Simulation summary

r²SCAN predicts that Ba2ZnGa4Ge3 (P-4m2) has a colour parameter L* of 81, a CIELAB a* of 2, a colour coordinate b* of 0.00 and a CIELAB chroma C* of 2.
r²SCAN predicts that hexagonal RhSb<sub>3</sub>Zr<sub>5</sub> (P6<sub>3</sub>/mcm) has a colour parameter L* of 77, a CIELAB a* of 0.00, a colour coordinate b* of 6 and a CIELAB chroma C* of 6.
r²SCAN gives monoclinic CuGa<sub>3</sub>In (P2<sub>1</sub>/m) a colour parameter L* of 93, a CIELAB a* of 0.00, a colour coordinate b* of 0.00 and a CIELAB chroma C* of 0.00.
r²SCAN predicts that tetragonal IrTaV<sub>2</sub> (P4<sub>2</sub>/mmc) has a colour parameter L* of 85, a CIELAB a* of -1, a colour coordinate b* of 2 and a CIELAB chroma C* of 3.
r²SCAN gives LaMg4 (Immm) a colour parameter L* of 88, a CIELAB a* of 1, a colour coordinate b* of 1 and a CIELAB chroma C* of 2.
r²SCAN gives tetragonal Pd<sub>3</sub>Zn (I4/mmm) a colour parameter L* of 83, a CIELAB a* of 0.00, a colour coordinate b* of 3 and a CIELAB chroma C* of 3.
r²SCAN gives monoclinic Ag<sub>4</sub>Ga<sub>2</sub>Mg<sub>3</sub> (C2/m) a colour parameter L* of 87, a CIELAB a* of -1, a colour coordinate b* of -4 and a CIELAB chroma C* of 4.
r²SCAN gives LaScSi4 (Pbam) a colour parameter L* of 82, a CIELAB a* of 0.00, a colour coordinate b* of 5 and a CIELAB chroma C* of 5.
r²SCAN predicts that orthorhombic Al<sub>5</sub>CaPdPt (Imm2) has a colour parameter L* of 79, a CIELAB a* of 1, a colour coordinate b* of -2 and a CIELAB chroma C* of 2.
r²SCAN predicts that Mg2Pd2InGa (Pmc21) has a colour parameter L* of 82, a CIELAB a* of 2, a colour coordinate b* of 3 and a CIELAB chroma C* of 3.
r²SCAN predicts that cubic CMgNi<sub>3</sub> (Pm-3m) has a colour parameter L* of 74, a CIELAB a* of 0.00, a colour coordinate b* of 10 and a CIELAB chroma C* of 10.
r²SCAN predicts that hexagonal C<sub>2</sub>GeSV<sub>4</sub> (P-6m2) has a colour parameter L* of 76, a CIELAB a* of 3, a colour coordinate b* of 4 and a CIELAB chroma C* of 5.
r²SCAN gives cubic Cu<sub>4</sub>MgSb (F-43m) a colour parameter L* of 83, a CIELAB a* of 6, a colour coordinate b* of 0.00 and a CIELAB chroma C* of 6.
r²SCAN predicts that orthorhombic CrVW (Cmcm) has a colour parameter L* of 81, a CIELAB a* of -1, a colour coordinate b* of -1 and a CIELAB chroma C* of 2.
r²SCAN gives C15b LaMgNi<sub>4</sub> a colour parameter L* of 79, a CIELAB a* of 3, a colour coordinate b* of 8 and a CIELAB chroma C* of 8.
r²SCAN gives YPd9Sn2 (P4/mmm) a colour parameter L* of 82, a CIELAB a* of -2, a colour coordinate b* of 2 and a CIELAB chroma C* of 3.
r²SCAN gives tetragonal BIn<sub>2</sub>Pt<sub>2</sub>Rh<sub>4</sub> (I4/mmm) a colour parameter L* of 84, a CIELAB a* of -4, a colour coordinate b* of 4 and a CIELAB chroma C* of 6.
r²SCAN gives cubic indium nitride (InN) (F-43m) a colour parameter L* of 52, a CIELAB a* of 0.00, a colour coordinate b* of 1 and a CIELAB chroma C* of 1.
r²SCAN gives D03 Mg<sub>3</sub>Y a colour parameter L* of 82, a CIELAB a* of -5, a colour coordinate b* of 6 and a CIELAB chroma C* of 8.
r²SCAN gives rhombohedral Ga<sub>3</sub>In<sub>3</sub>Sn (R-3) a colour parameter L* of 95, a CIELAB a* of 0.00, a colour coordinate b* of 0.00 and a CIELAB chroma C* of 0.00.
r²SCAN gives monoclinic Al<sub>2</sub>GaZn<sub>8</sub> (C2/m) a colour parameter L* of 91, a CIELAB a* of 6, a colour coordinate b* of -1 and a CIELAB chroma C* of 6.
r²SCAN gives Fe3CoAl4 (P4/mmm) a colour parameter L* of 77, a CIELAB a* of 1, a colour coordinate b* of 5 and a CIELAB chroma C* of 5.
r²SCAN predicts that monoclinic IrRuY<sub>4</sub> (P2<sub>1</sub>/c) has a colour parameter L* of 76, a CIELAB a* of 2, a colour coordinate b* of 2 and a CIELAB chroma C* of 3.
r²SCAN predicts that hexagonal SiTi<sub>3</sub> (P6<sub>3</sub>/mmc) has a colour parameter L* of 80, a CIELAB a* of -2, a colour coordinate b* of 4 and a CIELAB chroma C* of 5.
r²SCAN predicts that tetragonal TaTi<sub>2</sub>Zn<sub>3</sub> (P4/mmm) has a colour parameter L* of 76, a CIELAB a* of 0.00, a colour coordinate b* of 0.00 and a CIELAB chroma C* of 0.00.
r²SCAN predicts that orthorhombic AlMg<sub>2</sub>Sc (Cmcm) has a colour parameter L* of 82, a CIELAB a* of 0.00, a colour coordinate b* of 6 and a CIELAB chroma C* of 6.
r2SCAN+rVV10 gives rhombohedral GeInTe (R-3m) a colour parameter L* of 68, a CIELAB a* of 0.00, a colour coordinate b* of -5 and a CIELAB chroma C* of 5.
r²SCAN predicts that MgRu2Si2 (P4/mbm) has a colour parameter L* of 75, a CIELAB a* of -2, a colour coordinate b* of 2 and a CIELAB chroma C* of 3.
r²SCAN gives tetragonal HfPd<sub>2</sub>Ti<sub>2</sub> (I4/mmm) a colour parameter L* of 84, a CIELAB a* of -6, a colour coordinate b* of 8 and a CIELAB chroma C* of 10.
r²SCAN gives tetragonal Co<sub>5</sub>CrGa<sub>4</sub> (P4/mmm) a colour parameter L* of 75, a CIELAB a* of -1, a colour coordinate b* of -1 and a CIELAB chroma C* of 1.
r²SCAN gives Pd6AgAu5 (Cmmm) a colour parameter L* of 82, a CIELAB a* of 1, a colour coordinate b* of 8 and a CIELAB chroma C* of 8.
r²SCAN predicts that tetragonal Hf<sub>3</sub>TaZn<sub>2</sub> (P4/mmm) has a colour parameter L* of 77, a CIELAB a* of 0.00, a colour coordinate b* of 1 and a CIELAB chroma C* of 1.